Calculated properties

SiO2 (amorphous, 4.1 surface OH per nm²), C atom (in C8H20HfO4; bonded to 3 H and C; C-C 1.51 Å) of reacted Hf(OEt)4 (split into C6H15HfO3 (on O) and C2H5O (on Si)), adsorption density 0.34 nm⁻² by HSE06 ΔSCF on r2SCAN+rVV10 geometries (remark: not checked against measurements; one small patch, and a learned potential made the glass; the surface is metastable, as it has a lower form; other products may be lower) → core-level C 1s binding-energy shift (relative to C bonded to 3 H and C in gaseous Hf(OEt)4) 0.42 eV
bare Ir(111), C atom (bonded to O and S, and to Ir of the surface) of intact adsorbed COS, coverage 0.98 per nm² by RPBE ΔSCF on r2SCAN+rVV10 geometries (remark: not checked against measurements; at best metastable, as a reacted form is lower) → XPS chemical shift of C 1s vs. C bonded to O and S in the free COS molecule, corrected by adding the adsorbate-free surface's work function -3.41 eV
SiO2 on the polar faces of 4H-SiC, C atom (bonded to 1 C at 1.67 Å and 3 Si at 1.93 to 1.94 Å; bonded to the added C; 5.9 Å into the 4H-SiC from the interface at the C face (000-1) of 4H-SiC) at C on Si's site (charge 0; 6.4 Å into the 4H-SiC from the interface at the C face (000-1) of 4H-SiC) in a stack by r2SCAN ΔSCF on HSE06 geometries (remark: atoms' shifts narrowly missed their lab check; one small model of the interface) → C 1s core-level shift (CLS) referenced to the average binding energy inside the 4H-SiC with the defect absent 0.66 eV
Ru(0001) (clean surface), C atom (in C14H16Ru; bonded to 2 C and Ru, and to 2 Ru of the surface) of reacted Ru(EtCp)2 (split into C14H16Ru (on Ru) and 2 × H (on Ru)), adsorption density 0.99 nm⁻² by r2SCAN ΔSCF on r2SCAN+rVV10 geometries (remark: not checked against measurements; other products may be lower) → C 1s binding energy shift relative to C bonded to H, 2 C and Ru in gas-phase Ru(EtCp)2 (1.43, 1.43 and 2.18 Å from its heavy neighbors), with the adsorbate-free surface's work function added -0.57 eV, initial-state part of the C 1s shift (relative to C bonded to H, 2 C and Ru in gaseous Ru(EtCp)2, 1.43, 1.43 and 2.18 Å from its heavy neighbours, after adding the adsorbate-free surface's work function) 2.06 eV, final-state (screening) part of the C 1s shift (relative to C bonded to H, 2 C and Ru in gaseous Ru(EtCp)2, 1.43, 1.43 and 2.18 Å from its heavy neighbours, after adding the adsorbate-free surface's work function) -2.63 eV
pristine (0001) facet of α-phase Al2O3, C atom (bonded to H, 2 C and Mg; C-C 1.41 to 1.42 Å, C-Mg 2.46 Å; one of 2 alike) of intact adsorbed MgCp2, adsorption density 0.73 nm⁻² by r2SCAN ΔSCF on r2SCAN+rVV10 geometries (remark: not checked against measurements; partly dissociated, with a bond stretched by over 18%) → chemical shift of the C 1s binding energy against C with H, 2 C and Mg neighbours in magnesocene vapour -0.66 eV, initial-state part of the C 1s shift (relative to C bonded to H, 2 C and Mg in gaseous MgCp2) 0.22 eV, final-state (screening) part of the C 1s shift (relative to C bonded to H, 2 C and Mg in gaseous MgCp2) -0.88 eV
bare a-InGaZnO4, C atom (in C5H5Mg; bonded to H, 2 C and Mg; one of 3 alike) of reacted MgCp2 (split into C5H5Mg (on O and Zn) and C5H5 (on In)), adsorption density 0.86 nm⁻² by HSE06 ΔSCF on r2SCAN+rVV10 geometries (remark: not checked against measurements; one small patch, and a learned potential made the glass; other products may be lower) → chemical shift of the C 1s binding energy against C with H, 2 C and Mg neighbours in magnesocene vapour 0.17 eV
Si(110):H with a single H on every topmost Si atom, C atom (in C3H9Si; bonded to 3 H and Si; one of 3 alike) of the adsorbed product of the step Si-H* + SiMe3(NMe2) → Si-SiMe3* + HNMe2, adsorption density 0.80 nm⁻² by PBEsol ΔSCF on r2SCAN+rVV10 geometries (remark: not checked against measurements; the product may have lower forms) → ΔEB(C 1s) relative to C bound to one Si and 3 H in gaseous (CH3)3SiN(CH3)2 -1.02 eV
O-covered Mo(110) (0.50 ML, threefold sites, 2×1), C atom (in C2F3O2; bonded to 2 O and C) of reacted CF3COOH (split into C2F3O2 (on Mo) and H (on Mo)), adsorption density 0.89 nm⁻² by r2SCAN ΔSCF on r2SCAN+rVV10 geometries (remark: not checked against measurements; other products may be lower) → binding-energy shift ΔEB of the C 1s level from that of C bound to 2 O and one C in gaseous CF3COOH after addition of the adsorbate-free surface's work function φ -3.83 eV, initial-state contribution to the C 1s core-level shift relative to C bonded to 2 O and C in gas-phase CF3COOH (work function of the adsorbate-free surface added) 0.11 eV, C 1s binding-energy shift due to final-state screening (relative to C with bonds to 2 O and C in CF3COOH vapour, after adding the adsorbate-free surface's work function) -3.94 eV
pristine TiN(100), C atom (bonded to H, C and N; 4.3 Å above the adsorbate-free surface's top heavy atom) of intact adsorbed imidazole, adsorption density 0.86 nm⁻² by PBEsol ΔSCF on r2SCAN+rVV10 geometries (remark: not checked against measurements; the hole is probably overscreened in this small cell; a charge-transfer final state, so the main line may lie higher) → core-level C 1s binding-energy shift (relative to C bonded to H, C and N in gaseous imidazole, 1.37 and 1.37 Å from its heavy neighbours, after adding the adsorbate-free surface's work function) -1.95 eV
(0001) face of beta-Si3N4 bearing 6.0 OH and 6.0 NH species per square nanometre, C atom (in C6H18HfN3; bonded to 3 H and N; one of 6 alike) of the adsorbed product of the step O-H* + Hf(NMe2)4 → O-Hf(NMe2)3* + HNMe2, adsorption density 0.67 nm⁻² by r2SCAN ΔSCF on r2SCAN+rVV10 geometries (remark: not checked against measurements; the surface is metastable, as it has a lower form; the product may have lower forms) → C 1s binding energy minus that of C bonded to 3 H and one N in Hf(NMe2)4 gas 0.06 eV, C 1s binding-energy shift excluding final-state relaxation (reference: C bonded to 3 H and N in the gas-phase Hf(NMe2)4 precursor) 0.69 eV, C 1s final-state shift referenced to C bonded to 3 H and N in gaseous TDMAHf -0.63 eV
pristine NiAl(110), C atom (bonded to 2 O, and to Ni of the surface) of intact adsorbed CO2, adsorption density 1.08 nm⁻² by PBEsol ΔSCF on r2SCAN+rVV10 geometries (remark: not checked against measurements; at best metastable, as a reacted form is lower) → ΔEB(C 1s) relative to C bound to 2 O in CO2(g), with the adsorbate-free work function φ added to the Fermi-referenced EB -5.81 eV
bare monoclinic ZrO2(-111), C atom (bonded to 3 H and N; C-N 1.45 Å; one of 7 alike) of intact adsorbed Hf(NMe2)4, coverage 0.75 per nm² by r2SCAN ΔSCF on r2SCAN+rVV10 geometries (remark: not checked against measurements) → C 1s binding energy minus that of C bonded to 3 H and one N in Hf(NMe2)4 gas -0.50 eV, C 1s binding-energy shift excluding final-state relaxation (reference: C bonded to 3 H and N in the gas-phase Hf(NMe2)4 precursor) 0.44 eV, C 1s final-state shift referenced to C bonded to 3 H and N in gaseous TDMAHf -0.94 eV
monoclinic HfO2(-111) fluorinated to 18.3 F atoms/nm², C atom (in C2H6, which has no bond to the surface; bonded to 3 H and C; one of 2 alike) of reacted AlMe3 (split into CH3Al (on F) and C2H6 (with no bond to the surface)), adsorption density 0.76 nm⁻² by HSE06 ΔSCF on r2SCAN+rVV10 geometries (remark: not checked against measurements; the surface is metastable, as it has a lower form; other products may be lower) → C 1s core-level shift with respect to C bound to 3 H and Al in gaseous TMA 1.32 eV
Co(0001) (clean surface), C atom (in C2H5; bonded to 3 H and C) of reacted GaEt3 (split into C4H10Ga (on Co) and C2H5 (on Co)), adsorption density 1.19 nm⁻² by r2SCAN ΔSCF on r2SCAN+rVV10 geometries (remark: not checked against measurements; other products may be lower) → C 1s core-level shift vs. C bonded to 3 H and C in gaseous TEGa (adsorbate-free surface work function added) -0.88 eV, initial-state part of the C 1s shift (relative to C bonded to 3 H and C in gaseous GaEt3, after adding the adsorbate-free surface's work function) 1.46 eV, final-state (screening) part of the C 1s shift (relative to C bonded to 3 H and C in gaseous GaEt3, after adding the adsorbate-free surface's work function) -2.34 eV
bare TiO2 anatase (101) surface, C atom (in C3H9Si; bonded to 3 H and Si; one of 3 alike) of the adsorbed product of the step SiMe3(NMe2) → SiMe3* + NMe2*, adsorption density 0.86 nm⁻² by HSE06 ΔSCF on r2SCAN+rVV10 geometries (remark: not checked against measurements; the product may have lower forms) → ΔEB(C 1s) relative to C bound to one Si and 3 H in gaseous (CH3)3SiN(CH3)2 -0.10 eV
W(110) (clean surface), C atom (in C4F3; bonded to F and C, and to 3 W of the surface) of reacted hexafluorobutadiene (split into 3 × F (on W) and C4F3 (on W)), adsorption density 0.88 nm⁻² by PBEsol ΔSCF on r2SCAN+rVV10 geometries (remark: not checked against measurements; other products may be lower) → binding-energy shift ΔEB of the C 1s level from that of C bound to 2 F and one C in gaseous C4F6 after addition of the adsorbate-free surface's work function φ -5.17 eV